First-principles data

Crystal, Symmetry, Case, Theory, Remark, Result
Cu2ZnHfO4, P-3m1, -, MACE-MPA-0 (machine-learned potential), -, elastic constant C44 1.49 GPa
Pb2SnHg2S5, "R3m, No. 160", -, DFT-PBEsol, -, volume 23.0 Å³/atom
LiNO3 (lithium nitrate), "R-3c, No. 167", +0.5% [11-20] uniaxial strain, PBE0@PBE, -, calculated band gap 6.04 eV
Na2Be2O3, P21/c, +2.25% shear strain between [001] and [010], DFT (r2SCAN), without LO-TO splitting, top optical phonon 842 cm-1